DFT results

- CsTl3Cl4 (Cmmm): r2SCAN+rVV10 electron density-of-states effective mass 0.87 m_e, effective conduction band density of states (300 K) 2.1e+19 cm^-3, energy difference between the first and second conduction bands 0.36 eV, effective mass of a hole (m*h) 0.55 m_e, density-of-states mass md* for holes 0.83 m_e, effective density of states at the valence band edge at 300 K 1.9e+19 cm^-3
- C10H10CuN2O6P2 (P-1): r2SCAN+rVV10 electron density-of-states effective mass 7.4 m_e, effective conduction band density of states (300 K) 5.1e+20 cm^-3, CB1–CB2 separation within the CBM spin channel 0.01 eV, separation between the spin-up and spin-down conduction band minima 1.18 eV, effective mass of a hole (m*h) 17 m_e, density-of-states mass md* for holes 6.7 m_e
- K3Zn2Cl2F5 (I4/mmm): DFT (r2SCAN) electron density-of-states effective mass 0.49 m_e, effective conduction band density of states (300 K) 8.7e+18 cm^-3, energy difference between the first and second conduction bands 1.51 eV, effective mass of a hole (m*h) 4.4 m_e, density-of-states mass md* for holes 7.1 m_e, effective density of states at the valence band edge at 300 K 4.7e+20 cm^-3
- Sr3AlAs3 (Pnma): r2SCAN+rVV10 electron density-of-states effective mass 0.57 m_e, effective conduction band density of states (300 K) 1.1e+19 cm^-3, energy difference between the first and second conduction bands 0.07 eV, effective mass of a hole (m*h) 0.62 m_e, density-of-states mass md* for holes 0.88 m_e, effective density of states at the valence band edge at 300 K 2.1e+19 cm^-3